DFT results

[HSE12s] Al3As2Sb(10-10) surface [#186], 7.1 Å film: calculated minimum vertical band gap = 1.644 eV
[PBEsol] LiSn3BiTe5, (11-20) film, about 9 Å thick (on the ordered crystal's own axes), with Pb for the outermost Sn: calculated minimum vertical band gap = 0.575 eV
[BLYP] Al3PAs2(100) surface [#119], 7.9 Å film: calculated minimum vertical band gap = 1.797 eV
[HSE06] InAl2NAs2(11-20) surface [#156], 7.7 Å film: calculated minimum vertical band gap = 1.662 eV
[vdW-DF2] Sb3AsS6 [#26]: calculated minimum vertical band gap = 0.933 eV
[PBEsol] HfPt2O6(10-11) surface [#162], 12.5 Å film: calculated minimum vertical band gap = 0.199 eV
[optB88-vdW] CsAuC2(110) surface [#123], 16.7 Å film: calculated minimum vertical band gap = 1.738 eV
[HSE06] CaP3(100) surface [#12], 7.9 Å film: calculated minimum vertical band gap = 0.445 eV
[r2SCAN] Bi2InS4Cl [C2/m], (010) surface, 5.8 Å film: calculated minimum vertical band gap = 1.554 eV
[rVV10] CuAsO2 [#2], 2D slab, 2 layers: calculated minimum vertical band gap = 1.541 eV
[N12-SX] In4GaAs3Sb2(010) surface [#8], 4.4 Å film: calculated minimum vertical band gap = 2.177 eV
[WC] ScSbTe(100) surface [#139], 4.1 Å film: calculated minimum vertical band gap = 0.713 eV
[r2SCAN] MgHgS2(11-20) surface [#166], 7.9 Å film: calculated minimum vertical band gap = 2.664 eV
[mBEEF] MgSc2SnO6 [P-3m1]: calculated minimum vertical band gap = 1.255 eV
[HSE06] Sr2YSbO6 [#148]: calculated minimum vertical band gap = 5.973 eV
[HSE06@PBE] Sn2PtS6 [#12]: calculated minimum vertical band gap = 2.293 eV